Within LAK on r2SCAN geometries, an In atom (bonded to 6 O; 3.90 Å from the defect) at an O vacancy holding one H (charge +1; as H on metal; the missing O was bonded to 1 In, 1 Ga and 1 Zn; nearest metals In at 1.7 Å, Ga at 2.1 Å, Zn at 2.2 Å, Zn at 2.8 Å and Ga at 3.0 Å) in a-InGaZnO4 model prepared by cooling at 3 K/ps (remark: such values missed their lab check, which had only other elements; a learned potential made the glass) is found to have a ¹¹⁵In nuclear quadrupole coupling constant (C_Q) of 160 MHz.